DFT results

Formula, Space group, Case, Method, Remark, Result
Si-I, -, "Zn_{Si} center, q = -2, defect density 1×10²⁰ cm⁻³, without phonon-carrier scattering", r2SCAN + T-matrix and Boltzmann transport, this method missed its lab check on dopants that give free carriers, average defect scattering rate of 1 THz phonons from the force-constant difference alone 0.039 ns⁻¹; average defect scattering rate of 1.5 THz phonons from the force-constant difference alone 0.20 ns⁻¹; average defect scattering rate of 2 THz phonons from the force-constant difference alone 0.70 ns⁻¹; average defect scattering rate of 3 THz phonons from the force-constant difference alone 8.3 ns⁻¹; average defect scattering rate of 4 THz phonons from the force-constant difference alone 87 ns⁻¹; average defect scattering rate of 6 THz phonons from the force-constant difference alone 59 ns⁻¹
amorphous In-Ga-Zn oxide (In:Ga:Zn = 1:2:1), -, "O atom (bonded to 1 In and 2 Ga; 3.58 Å from the defect) at an O vacancy holding two H (charge +2; as one H on metal and a hydroxyl; the missing O was bonded to 1 Ga and 3 Zn; nearest metals Zn at 1.8 Å, Zn at 1.9 Å, Zn at 2.1 Å, Ga at 2.4 Å and In at 3.4 Å)", LAK on r2SCAN geometries, such values missed their lab check; a learned potential made the glass, oxygen-17 quadrupolar coupling C_Q 5.20 MHz
In-Ga-O in the amorphous phase (In:Ga at. ratio 1:1), -, "In atom (bonded to 6 O at 2.09 to 2.43 Å), sample 4, generated by quenching, no defect introduced", r2SCAN meta-GGA, "such values missed their lab check, which had only other elements; a learned potential made the glass", ¹¹⁵In nuclear quadrupole coupling constant (C_Q) -162 MHz; quadrupole asymmetry parameter η 0.67
"H-transfer step from adsorbed CH2C(O)CHC(CH2)O to the Rh(111) surface, CH2C(O)CHC(CH2)O* → CH2C(O)CHC(CH)O* + H*", -, -, optB88-vdW//rev-vdW-DF2, not checked against measurements, ΔE_rxn (species adsorbed separately) 0.62 eV
OH-terminated amorphous InGaZnO4 (6.9 OH nm⁻²), -, "Cl atom (bonded to Ga; accepting an H bond from O; one of 2 alike) of intact adsorbed GaCl3, areal coverage of 0.86 per square nanometer", PBEsol ΔSCF on r2SCAN+rVV10 geometries, "its lab check passed, but had no case like this; one small patch, and a learned potential made the glass; the surface is metastable, as it has a lower form; at best metastable, as a reacted form is lower", "EB(Cl 2p3/2) (adsorbate-free surface E_vac = 0, calibrated to one experimental line) 204.34 eV"
"hydroxylated monoclinic HfO2(-111), with 2.3 terminal OH and 2.3 bridging OH per nm²", -, "band of the bend of OH bonded to two Hf (mixed with the skeletal bend at OH bonded to two Hf; symmetric Hf-O stretch of OH bonded to two Hf; the 5th highest in wavenumber of 5 such; 2 modes per cell) at the reacting site before the step O-H* + O-HfCl3* → (O)2HfCl2* + HCl (earlier: HfCl4 binds at O-H and loses Cl as HCl), 1.3 nm² cell", rev-vdW-DF2, "such values missed their lab check in r2SCAN+rVV10; less sure, as it couples to atoms that were held", harmonic vibrational frequency (intensity-weighted average) 478 cm⁻¹
Mo, Im-3m, "suspended (100)-oriented film, 0.63 nm in thickness,, 4-atomic-layer slab, ordered N adsorption on the top side at a coverage of 10.1 × 10¹⁴ atoms/cm²", RPBE on rescaled r2SCAN geometries, functionals differ widely on its moments, N(EF) per atom of the conductor 1.51 states/(eV atom)
sinoite (Si2ON2), -, "B_{N} center, Δμi = 0 for all elements, relative to the elemental phases", rev-vdW-DF2 with HSE06 band edges, not checked against measurements, formation energy for EF in the middle of the band gap 5.07 eV; q minimizing the formation energy E_f(q) at EF = Eg/2 above the VBM -1 e
"wurtzite GaN with 25% Sc on the cation sublattice, the Sc atoms filling neighboring basal planes in turn", -, "Ga36Sc12N48 cell at zero stress, uniform ferroelectric switching through the h-BN-like structure", DFT-LDA, -, Ps along c (ΔP/2) 126.2 μC/cm²
an isolated pair of neutral Si atoms, -, "lowest electronic state found, spin-unrestricted", scalar-relativistic LDA, unlike r2SCAN's, net number of unpaired electrons at 0.125 Å 2; net number of unpaired electrons at 1.8 Å 0.00
SiH2F/t-WSi2(112) (Si-terminated), -, -, optB88-vdW//rev-vdW-DF2, "the same calculation in rev-vdW-DF2 missed its lab check; some starts fell apart, so it may be short-lived", E_f [HF(g)/SiH4(g)/H2(g) reference] -2.00 eV
gaseous Al(SH), -, name: (sulfanyl)aluminium, ωB97M-V//ωB97X-D3(BJ), -, lowest-energy spin multiplicity 1